First-principles data

rhombohedral BaCuGe2 (R-3m) by MS2 => Fermi velocity averaged over the Fermi surface 6.365 10⁵ m/s
Gd2AsN (P4/mmm) by PBEsol => cell volume per atom 20.0 Å^3/atom
tetragonal Ni2PtMn (P4/mmm) by HSE06 => cell volume per atom 13.3 Å^3/atom
La2CrCoO6 (R-3) by HSE03 => reciprocal of the direction-averaged inverse hole effective mass 2.562 mₑ, largest normal-mode wavenumber at the simulation cell's Brillouin-zone center 725.8 cm⁻¹, highest spin magnetic moment among all atomic sites 3.172 Bohr magnetons
In3Al4P4Sb3 (R3m) by PBEsol => lowest zone-center optical phonon frequency (negative if imaginary) 22.39 cm⁻¹
tetragonal RhPb2 (I4/mcm) by HISS => calculated bandgap 0.00 eV [experimental value: band gap = 0 eV (C16, a metal, no gap)]
tetragonal BaAg2SiSe4 (I-42m) by r2SCAN+D3(BJ) => ΔHf -0.92 eV/atom
monoclinic In2AlGaAs2Sb2 (Pm), (001) plane strained biaxially by +1.5% by PBEsol (remark: without LO-TO splitting) => highest-frequency Γ mode without LO–TO splitting 317 cm⁻¹
orthorhombic LaHg3Si (Fmm2) by TM => cell volume per atom 23.0 Å^3/atom
hexagonal Pt3Pd3GeSi2 (P-62m) by r2SCAN+SOC => calculated bandgap 0.00 eV
monoclinic Ag4TiTeS3 (Cm) by PBEsol => average high-frequency dielectric constant 9.042, orientationally averaged refractive index in the long-wavelength limit 3.007
monoclinic NiPtCu2 (C2/m) by SevenNet-0 (machine-learned potential) => cell volume per atom 12.7 Å^3/atom